Calculated properties

Calculations on As on Al's site in wurtzite AlN (P63mc) (net spin 1 μB at charge +1 and 0 μB at charge 0) with HISS (remark: one charge is never the lowest (negative U); one vibration describes it poorly; such barriers missed their lab check, and real ones can be far lower) yield a classical activation energy for hole capture at charge 0, from the CC diagram of 1.59 eV and a Marcus activation energy for hole capture by the defect in charge state 0 of 0.52 eV.

Calculations on an N atom (bonded to 3 C and Al) of intact adsorbed AlH3(NMe3) on bare Cu(111) surface (coverage = 1.14/nm2) with r²SCAN on r²SCAN+rVV10 geometries (remark: at best metastable, as a reacted form is lower; the hole is probably overscreened in this small cell) yield a Bader charge on N in the core-hole state, including the charge of the hole of -1.20 e and a gain in QTAIM electron population of the adsorbate due to the core hole (exaggerates the charge transfer) of 0.56.

With PBE0-D3(BJ) on r²SCAN+rVV10 geometries, we obtain for the reaction Si-O + HCl → Si-Cl + H-O of one molecule with one Si-O bond in bond-switching model of amorphous SiO2 at normal density (at the bond site of the lowest-energy saddle point identified) (remark: barely checked against measurements; the glass is a bond-switching model; probably about 0.2 eV too low, to judge by coupled cluster on molecules; the attacked bond doesn't fully break) an activation energy Ea from the lowest-energy pre-reaction state at the bond of 0.62 eV.

Calculations on a polar Pca2_1 Hf0.5Zr0.5O2(001) slab between the (110) faces of two tungsten electrodes shorted together (8 cation planes thick, ordered alloy, bcc W strained to fit the film, single domain, polarization counted from cubic fluorite, with Ga in place of all the outermost cations and 1/2 O removed for each outermost cation at its top interface, polarized toward the top interface) with r²SCAN+rVV10 (remark: not checked against measurements) yield an average out-of-plane polar off-centering of cations relative to anions in the bulk of 0.29 Å.

Calculations on Cd_{Si} in beta-Si3N4 (charge 0, spin 1, about Cs symmetry, nucleus: Si with 4 N at 1.72 to 1.73 Å, 1.73 Å from the atom with the most spin) with HSE (remark: the isotropic part lacks core polarization) yield an isotropic HFCC of ²⁹Si of 14.3 MHz and an A_dip(²⁹Si) (A∥ = A_iso + 2A_dip) of -0.16 MHz.

With HSE, we obtain for a vacancy of Al next to interstitial H in zinc-blende AlAs (F-43m) (in its lowest form at each charge) (remark: the spin is unsure; not checked against measurements) a formation energy change ΔE_form of the defect in charge state 0 for a -1.5% hydrostatic change in cell volume of -18 meV, a formation energy change ΔE_form of the defect in charge state 0 for a +1.5% hydrostatic change in cell volume of 1 meV, a formation energy relative to the unstrained crystal at -2% biaxial strain in the (001) plane, most stable orientation, defect charge 0 of -97 meV, a formation energy relative to the unstrained crystal at +2% biaxial strain in the (001) plane, most stable orientation, defect charge 0 of -67 meV, a strain-induced shift in formation energy for the lowest-energy defect orientation, uniaxial stress along [110], -1% strain, q = 0 of -33 meV and a strain-induced shift in formation energy for the lowest-energy defect orientation, uniaxial stress along [110], +1% strain, q = 0 of -26 meV.

Calculations on a Si atom (in CH3Cl2Si; bonded to C and 2 Cl, and to O of the surface) of reacted SiMeCl3 (split into CH3Cl2Si (on O and Zr) and Cl (on Zr)) on bare m-ZrO2(-111) surface (coverage = 0.75/nm2) with HSE06 ΔSCF on r²SCAN+rVV10 geometries (remark: its lab check passed, but had no case like this; other products may be lower) yield a BE(Si 2p3/2) relative to E_vac of the surface prior to adsorption (single-line experimental calibration) of 108.14 eV.

With r²SCAN, we obtain for H interstitial in amorphous In-Mg-O (In:Mg = 5:1) (145-atom supercell, sample 2) (remark: a learned potential made the glass; not checked against measurements; the RPA puts such levels lower in energy; the trap may ionise in a larger cell) an E_CBM − ε(+1/-1), each charge state in its own ground-state site of -1.04 eV.

With GGA-PBEsol, we obtain for Ag impurity at the Σ9 (114)[1-10] symmetric tilt grain boundary in face-centered cubic Rh (1 solute atom per 1.23 nm²) (remark: only its sign in r2SCAN was checked against measurements; the fracture surfaces are metastable) a Δ(2γ_int) per solute atom in the Rice-Wang model, solute at its most stable site on either fracture surface (negative = embrittling) of -0.82 eV.

With ωB97X-D3(BJ), we obtain for the product complex of the gas-phase ligand exchange Ta((CH3)3CN)(N(CH3)2)3 + Al(CH3)3 → Ta((CH3)3CN)(N(CH3)2)2(CH3) + Al(N(CH3)2)(CH3)2 (total electron spin 0) a relative entropy at 298 K and 1 bar (vs. separated reactants) of -230.7 J/(mol K), a N–Al distance for the extra bond between the two reactants of 1.94 Å, a N-Al MBO (additional reactant–reactant bond) of 0.60 and an overall charge on the first reactant's atoms by Hirshfeld (stockholder) partitioning of 0.24 e.

Calculations on Al on Hf's site near the interface of monoclinic HfO2(001) on amorphous SiO2 (0.6 Å into monoclinic HfO2 from interface 2, site bonded to 7 O) with HISS (remark: one site in one model; involves a charge at which the stack's own anions bond to each other; the same calculation in HSE06 missed its lab check) yield a (+1/0) charge transition level above the VBM of monoclinic HfO2 of 1.60 eV.

With PBE0-D3(BJ) on r²SCAN+rVV10 geometries, we obtain for the reaction Ga-O + NH3 → Ga-NH2 + H-O of one molecule with one Ga-O bond in glassy InGaZnO4 (at a representative 1.84 Å Ga–O bond, with the attacked Ga coordinated by 4 O, and the leaving O by 2 Ga and 1 Zn at 111° and 113° to that bond) (remark: the same calculation in r2SCAN+rVV10 missed its lab check on reaction energies; a learned potential made the glass; other bonds change too; the search is unsure in glasses with a metal; the attacked bond doesn't fully break) a reaction energy relative to the gas-phase molecule and the pristine glass (negative = exothermic) of 1.85 eV.

With RPBE//rev-vdW-DF2, we obtain for CH3F(ads) → CH3(ads) + F(ads) on the Co(0001) surface (remark: the barrier may be too low, as DFT didn't follow the whole path; the reactant is unbound in this method, so this means little) a reaction barrier measured from the adsorbed reactant of 1.15 eV.

Calculations on gaseous WO(NMe2) (name: (dimethylamido)oxotungsten) with G0W0@ωB97X-D3(BJ)//ωB97X-D3(BJ) (remark: not checked against measurements) yield a binding energy of occupied level 7 counted down from the HOMO, degenerate levels counted once of 11.4 eV, a binding energy of occupied level 8 counted down from the HOMO, degenerate levels counted once of 11.8 eV, a binding energy of occupied level 9 counted down from the HOMO, degenerate levels counted once of 12.1 eV, a binding energy of occupied level 10 counted down from the HOMO, degenerate levels counted once of 12.1 eV, a binding energy of occupied level 11 counted down from the HOMO, degenerate levels counted once of 13.0 eV and a binding energy of occupied level 12 counted down from the HOMO, degenerate levels counted once of 13.9 eV.

Calculations on a 5-atom niobium nucleus on the surface of monolayer MoTe2 (best structure from the search, no reaction with the substrate) with r²SCAN+rVV10 (remark: this method missed its lab check; rests on an intact structure that is metastable against reacting with the surface) yield an Eb/n relative to isolated adatoms (positive = attractive) of 2.07 eV, a detachment energy of one atom to an isolated adatom of 3.26 eV and a dissociation energy into adsorbed 3-atom and 2-atom clusters of 4.50 eV.

With LAK on r²SCAN geometries, we obtain for O-doped 3C-SiC (F-43m) with 6.25% of the Si sites substituted (3.0×10²¹ cm⁻³) (ordered uncharged dopants of point symmetry mm2, r2SCAN-optimized lattice of the undoped material, spin-orbit effects ignored) (remark: not checked against measurements) a calculated average energy above EV of the second-lowest majority-spin defect band in the gap of 0.64 eV, a calculated lower edge of the second-lowest majority-spin in-gap impurity band relative to the valence band maximum of 0.50 eV, a calculated upper band edge of the second-lowest majority-spin defect band in the gap, relative to the valence band top of 0.83 eV, a filling of the second-lowest spin-majority impurity band within the gap of 100 %, a share on O of the second-lowest majority-spin impurity band in the gap of 22 % and a contribution from atoms neighbouring the O impurity to the second-lowest-lying majority-spin defect band in the gap of 45 %.

With GGA-PBEsol, we obtain for the band of the wag of SiH2 bonded to Ge and Si (mixed with the twist of SiH2 bonded to Ge and Si; rock of SiH3 bonded to Si; one mode per cell) at the reacting site after the step Si2H6(g) → Si2H5* + H* (at neighbouring atoms of two dimers in one row (bare Ge and bare Ge)) on germanium (001) (clean, 2x1 reconstruction) (2.6 nm² supercell) (remark: the product may have lower forms) a harmonic frequency of 624 cm-1.

With ωB97M-V/SMD//B3LYP-D4, we obtain for the aqueous cleavage of the Si-O bond of Si(CH3)(OH)2-OSiH3 (a cluster model of a low-k organosilicate) by water (helped by acetic acid) (3 extra explicit H2O, [etchant] = 1 M, associative alternative to the lowest pathway found) (remark: this method missed its lab check) a maximum Gibbs energy rise from the reactants or any minimum to a later transition state at 25 °C of 97.6 kJ mol⁻¹.

Calculations on the reaction 1/2 S2(g) → S(surface) on C54-TiSi2(001), restructured from the clean surface, after adsorbing 15.3 S per nm² (surface unit cell of 1.57 nm²) with r²SCAN+rVV10 (remark: not checked against measurements; a rebuilt layer, which a real surface needn't reach) yield a mean energy change of the reaction on going from zero to this coverage of -2.08 eV and a mean reaction energy between 11.5 nm⁻² and this coverage of -1.78 eV.

Calculations on F_{O} in sinoite (Si2N2O) (μ_tot(q = +1) = 0 μB, μ_tot(q = 0) = 1 μB) with r²SCAN (remark: one charge is never the lowest (negative U); one vibration describes it poorly; from an extrapolated curve; such barriers missed their lab check, and real ones can be far lower) yield a classical e⁻ capture barrier (CCD curve crossing, q_initial = +1) of 0.27 eV, a Marcus-theory energy barrier to electron capture, initial charge +1 of 0.09 eV and a Marcus activation energy for hole capture by the defect in charge state 0 of 0.08 eV.

Calculations on an O atom (bonded to 1 Si at 1.58 Å and 1 Hf at 2.06 Å with an angle of 98°; 5.4 Å from the defect's centre; 0.6 Å into the amorphous SiO2 from the interface) at an O vacancy with added H (charge -1; 0.3 Å into the amorphous SiO2 from the interface) in a stack of orthorhombic Hf0.5Zr0.5O2(100) on amorphous SiO2 with HSE06 ΔSCF (remark: atoms' shifts narrowly missed their lab check; one small model of the interface; the alloy is an ordered stand-in; atoms move off their sites; includes this model's interface dipole) yield a ΔEB(O 1s) relative to the mean defect-free o-Hf0.5Zr0.5O2 line of -0.38 eV.

With harmonic transition-state theory on r²SCAN+rVV10//rev-vdW-DF2, we obtain for the surface reaction Si2H6(a) → 2 SiH3(a) on Si-terminated NbSi2 (10-12) precovered with 5.2 I per square nanometre (1.53 nm² surface supercell) (remark: the same calculation in rev-vdW-DF2 missed its lab check on clean surfaces' barriers; the surface itself rearranges; an adsorbed state may be short-lived; the layer rearranges into a higher form than its reference, and a lower one may exist; no saddle, and the path may rise further) a log10(kf/s⁻¹) at 200 °C of -8.0, a log10(kf/s⁻¹) at 300 °C of -4.9 and a log10(kf/s⁻¹) at 400 °C of -2.6.

Calculations on a Ga atom (bonded to 4 O; 2.40 Å from the defect) at interstitial H (charge -1; as a hydroxyl; nearest metals Ga at 2.4 Å, Ga at 2.4 Å, Ga at 2.9 Å, Ga at 3.3 Å and Ga at 3.4 Å) in amorphous Ga2O3 with HSE06 on r²SCAN geometries (remark: such values missed their lab check; a learned potential made the glass; metals trap two of the electrons; includes a lasting rearrangement of the glass) yield a ⁷¹Ga quadrupole coupling constant (C_Q) of 21.9 MHz.

With HSE, we obtain for Ag_{Ti} in rutile TiO2 (P42/mnm) (charge 0, spin 1/2, about D2h symmetry, nucleus: Ti with 6 O at 1.92 to 2.02 Å, 2.97 Å from the atom with the most spin, mean of 2 alike) (remark: this charge is never the stable one) a Voronoi spin population of the atom of 0.008 electrons and a d contribution to the site's PAW-sphere spin magnetisation of 0.008 electrons.